{"formula": "tetragonal AgCu₅Zn₄", "sg": "P4/mmm", "case": "(101) surface, 11.4 Å slab", "xc": "DFT-PBEsol", "remark": "doubtful: the k-mesh, or the interpolation on it, may be too coarse", "density of states within about 0.2 eV of the Fermi energy [states/eV per atom]": 0.253}
{"formula": "trigonal AsBa₃PS₈", "sg": "P3m1", "xc": "DFT-r2SCAN", "remark": "doubtful: the cell and its end members may not have kept one structure", "mixing energy relative to Ba₃P₂S₈ and Ba₃As₂S₈ in the P3̄m1 structure [meV per atom]": 1.972}
{"formula": "monoclinic AgHg₂InS₄", "sg": "Cm", "case": "(010) surface, 4.1 Å slab", "xc": "DFT-HSE06", "remark": "doubtful: it includes the strain energy of another functional's geometry", "surface energy per unit area [J m-2]": 0.19}
{"formula": "orthorhombic Al₂Ta", "sg": "Pnma", "xc": "r2SCAN+D3(BJ)-ATM", "density of states within about 0.4 eV of the Fermi energy [states/eV per atom]": 0.369}